Computed values

r2SCAN+rVV10 predicts that manganese gallium selenide (MnGa2Se4) in P-42m has a hole mass (in the ab plane) of 0.61 m_e and a hole mass (along c) of 1.7 m_e.

r²SCAN predicts that Pd2Pt2Cu5 in P-1 has an elastic constant (C24) of -1.4 GPa, an elastic constant (C25) of -26.0 GPa, an elastic constant (C26) of 0.5 GPa, an elastic constant (C34) of 1.0 GPa, an elastic constant (C35) of 5.6 GPa and an elastic constant (C36) of -8.9 GPa.

r²SCAN predicts that intermetallic V2Co2Pt in P4/mbm has a reflectance (450 nm) of 65 %, a reflectance (550 nm) of 64 %, a reflectance (633 nm) of 61 % and a reflectance (650 nm) of 61 %.

r²SCAN predicts that thorium oxytelluride (ThOTe) in P4/nmm has a mean Bader charge (Th) of 2.45 e, a mean Bader charge (O) of -1.38 e and a mean Bader charge (Te) of -1.07 e.

r²SCAN predicts that RbCoNbSe3 in P21/m has a mean electron mass of 0.73 m_e.

r²SCAN predicts that intermetallic BaAg3Cd2 in P6/mmm has an absorption of a small sphere in water (400 to 700 nm) of 31 μm²/μm³ and an absorption of a small sphere in water (700 to 1350 nm) of 3.1 μm²/μm³.

r2SCAN+rVV10 predicts that V2Te9 (vanadium telluride) in C2/c has a field gradient Vzz (V) of 2.91 ×10²¹ V/m², a field gradient's asymmetry (V) of 0.48, a quadrupole coupling size (V) of 3.66 MHz and a highest NQR line (V) of 0.766 MHz.

r²SCAN gives Ho3Cu4Ge4 (holmium copper germanide) in Immm an interband ε2 (3 eV) of 17 and an interband ε2 (5 eV) of 9.5.

r²SCAN gives intermetallic Co2Ga in I4/mmm a resistivity times mean free path along worst axis of 10.0 ×10⁻¹⁶ Ω m² and a spin polarisation of current of 78 %.

r²SCAN predicts that Sr5Zn5Ga2 in C2/m has a mean Bader charge (Sr) of 1.30 e, a mean Bader charge (Zn) of -0.91 e and a mean Bader charge (Ga) of -0.98 e.

r²SCAN gives intermetallic Ti2RhAu in P4/mmm a mean spins with what they induce (Ti) of 0.74 μB.

r²SCAN predicts that intermetallic Fe3Co4Ga in P4/mmm has a volume of 11 Å³/atom.

r²SCAN gives CuMg7O8 (copper magnesium oxide) in P4/mmm an elastic constant (C11) of 299 GPa, an elastic constant (C12) of 99.7 GPa, an elastic constant (C13) of 110 GPa, an elastic constant (C33) of 304 GPa, an elastic constant (C44) of 144 GPa and an elastic constant (C66) of 143 GPa.

r2SCAN+rVV10 gives LiCl2 (lithium chloride) in P-1 an electron mass (at 24° from [111]) of 0.68 m_e and an electron mass (at 24° from the normal to the bc plane) of 23 m_e.

r²SCAN predicts that intermetallic Sc6PdAl3 in P2_1/m has a field gradient Vzz (Pd) of 2.84 ×10²¹ V/m², a field gradient's asymmetry (Pd) of 0.30, a quadrupole coupling size (Pd) of 45.3 MHz and a highest NQR line (Pd) of 13.3 MHz.

r2SCAN+rVV10 gives Ba2InSb2 (barium indium antimonide) in Cmc2_1 a states at Fermi level with spin-orbit coupling of 0.30 per eV per atom.

r2SCAN+U gives Ca8Zn3CoSi8O28 in P-4 a gap slope with pressure of 4.0 meV/GPa, a calculated gap slope with log volume of -0.40 eV, a log moment slope with log volume of 0.00 and a hydrostatic bulk modulus of 99.0 GPa.

HSE06 gives NpI4 (neptunium iodide) in C2/c a calculated band gap of 1.5 eV.

r2SCAN+rVV10 gives Rb3Cu2HgCl9 (rubidium copper mercury chloride) in P-3m1 a net moment of 0.0 μB/atom.

r²SCAN gives NaCuHg2F8 (sodium copper mercury fluoride) in Cmmm an energy above hull of 33 meV/atom, a cohesive energy of 2.93 eV/atom, a density of 6.14 g/cm³ and a formation energy with spin-orbit coupling of -1.842 eV/atom.

r²SCAN gives Hf3ZrN (hafnium zirconium nitride) in Immm a field gradient Vzz (Zr) of 4.69 ×10²¹ V/m², a field gradient's asymmetry (Zr) of 0.13, a quadrupole coupling size (Zr) of 20.0 MHz, a highest NQR line (Zr) of 5.97 MHz, a field gradient Vzz (N) of -0.33 ×10²¹ V/m² and a field gradient's asymmetry (N) of 0.65.

r2SCAN+U predicts that Cs2LiTiF6 in C2/m has a mean Bader basin volume (Cs) of 34.5 Å³, a mean Bader basin volume (Li) of 2.9 Å³, a mean Bader basin volume (Ti) of 7.9 Å³ and a mean Bader basin volume (F) of 15.9 Å³.

r²SCAN predicts that Ti8Al4CN3 in P-3m1 has a unscreened plasma energy of free electrons of 3.21 eV, a least unscreened plasma energy over polarisations of 2.20 eV, a lowest plasmon of 16.10 eV, a sunlight absorbed by an opaque piece of 48 %, a daylight through a 10 nm film of 25 % and a width of hyperbolic range of 0.00 eV.

HSE06 predicts that NaMo(SO4)2 in P-3 has a calculated band gap of 4.0 eV.